| Crystal | Symmetry | Theory | Result |
|---|---|---|---|
| triclinic C10H26IKN2O6 | P-1 | r2SCAN+rVV10 | electron density-of-states effective mass 4.1 m₀; effective density of states for electrons at T = 300 K 2.1e+20 per cm³; splitting between the lowest and second-lowest conduction bands 0.00 eV; effective hole mass 15 m₀; DOS effective mass m*_DOS (holes) 14 m₀; N_v at 300 K 1.3e+21 per cm³ |
| monoclinic K3Gd(BH4)6 | P21/c | r²SCAN | electron density-of-states effective mass 39 m₀; effective density of states for electrons at T = 300 K 6.1e+21 per cm³; energy offset of the next same-spin conduction band 0.00 eV; separation between the spin-up and spin-down conduction band minima 1.05 eV; effective hole mass 4.6 m₀; DOS effective mass m*_DOS (holes) 2.9 m₀ |
| orthorhombic Ca5Ge2Te2 | Cmce | r2SCAN+rVV10 | electron density-of-states effective mass 6.5 m₀; effective density of states for electrons at T = 300 K 4.1e+20 per cm³; splitting between the lowest and second-lowest conduction bands 0.00 eV; effective hole mass 3.7 m₀; DOS effective mass m*_DOS (holes) 9.3 m₀; N_v at 300 K 7.1e+20 per cm³ |
| trigonal Sr10(AsO4)6S | P-3 | r²SCAN | electron density-of-states effective mass 0.46 m₀; effective density of states for electrons at T = 300 K 7.8e+18 per cm³; splitting between the lowest and second-lowest conduction bands 1.26 eV; effective hole mass 28 m₀; DOS effective mass m*_DOS (holes) 19 m₀; N_v at 300 K 2.1e+21 per cm³ |
| tetragonal CsLiMgPo2 | I-4m2 | r2SCAN+rVV10 | electron density-of-states effective mass 0.17 m₀; effective density of states for electrons at T = 300 K 1.7e+18 per cm³; splitting between the lowest and second-lowest conduction bands 0.88 eV; effective hole mass 1.1 m₀; DOS effective mass m*_DOS (holes) 3.3 m₀; N_v at 300 K 1.5e+20 per cm³ |
| braggite PdPt3S4 | - | r²SCAN | electron density-of-states effective mass 0.93 m₀; effective density of states for electrons at T = 300 K 2.3e+19 per cm³; splitting between the lowest and second-lowest conduction bands 1.30 eV; effective hole mass 0.94 m₀; DOS effective mass m*_DOS (holes) 4.6 m₀; N_v at 300 K 2.4e+20 per cm³ |
| orthorhombic K3Al2(PO4)3 | Pna21 | r²SCAN | electron density-of-states effective mass 0.55 m₀; effective density of states for electrons at T = 300 K 1e+19 per cm³; splitting between the lowest and second-lowest conduction bands 0.38 eV; DOS effective mass m*_DOS (holes) 22 m₀; N_v at 300 K 2.5e+21 per cm³; energy spacing of the two uppermost valence bands 0.00 eV |
| BiCrO3 | R-3c | r2SCAN+U | electron density-of-states effective mass 0.49 m₀; effective density of states for electrons at T = 300 K 8.6e+18 per cm³; energy offset of the next same-spin conduction band 0.63 eV; effective hole mass 1.5 m₀; DOS effective mass m*_DOS (holes) 2.1 m₀; N_v at 300 K 7.8e+19 per cm³ |
| trigonal BaHgZnF6 | P312 | r²SCAN | electron density-of-states effective mass 0.70 m₀; effective density of states for electrons at T = 300 K 1.5e+19 per cm³; splitting between the lowest and second-lowest conduction bands 4.42 eV; effective hole mass 11 m₀; DOS effective mass m*_DOS (holes) 14 m₀; N_v at 300 K 1.3e+21 per cm³ |
| trigonal CaNpTcO6 | P-31c | r²SCAN | electron density-of-states effective mass 12 m₀; effective density of states for electrons at T = 300 K 9.8e+20 per cm³; energy offset of the next same-spin conduction band 0.00 eV; separation between the spin-up and spin-down conduction band minima 0.04 eV; effective hole mass 2.5 m₀; DOS effective mass m*_DOS (holes) 2.4 m₀ |
| orthorhombic NaCdAlF6 | Pnma | r²SCAN | electron density-of-states effective mass 0.69 m₀; effective density of states for electrons at T = 300 K 1.5e+19 per cm³; splitting between the lowest and second-lowest conduction bands 0.47 eV; effective hole mass 23 m₀; DOS effective mass m*_DOS (holes) 22 m₀; N_v at 300 K 2.5e+21 per cm³ |
| monoclinic CaLaV2O6 | Pm | r2SCAN+U | electron density-of-states effective mass 2.8 m₀; effective density of states for electrons at T = 300 K 1.2e+20 per cm³; energy offset of the next same-spin conduction band 0.10 eV; effective hole mass 3.1 m₀; DOS effective mass m*_DOS (holes) 4.7 m₀; N_v at 300 K 2.5e+20 per cm³ |
| triclinic ordered BaSe1.5S0.5 | P1 | r2SCAN+rVV10 | electron density-of-states effective mass 2.7 m₀; effective density of states for electrons at T = 300 K 1.1e+20 per cm³; splitting between the lowest and second-lowest conduction bands 0.21 eV; effective hole mass 1.5 m₀; DOS effective mass m*_DOS (holes) 2.2 m₀; N_v at 300 K 8.2e+19 per cm³ |
| tetragonal cesium hydrosulfide (CsSH) | I4/m | r2SCAN+rVV10 | electron density-of-states effective mass 0.70 m₀; effective density of states for electrons at T = 300 K 1.5e+19 per cm³; splitting between the lowest and second-lowest conduction bands 0.17 eV; effective hole mass 1.5 m₀; DOS effective mass m*_DOS (holes) 1.8 m₀; N_v at 300 K 5.9e+19 per cm³ |
| NaLi2CuH4 | I-42m | r²SCAN | electron density-of-states effective mass 0.84 m₀; effective density of states for electrons at T = 300 K 1.9e+19 per cm³; splitting between the lowest and second-lowest conduction bands 0.21 eV; effective hole mass 1.0 m₀; DOS effective mass m*_DOS (holes) 1.0 m₀; N_v at 300 K 2.6e+19 per cm³ |
| monoclinic C14H12N2NiO2 | P21/c | r2SCAN+rVV10 | electron density-of-states effective mass 3.2 m₀; effective density of states for electrons at T = 300 K 1.4e+20 per cm³; splitting between the lowest and second-lowest conduction bands 0.06 eV; effective hole mass 41 m₀; DOS effective mass m*_DOS (holes) 14 m₀; N_v at 300 K 1.3e+21 per cm³ |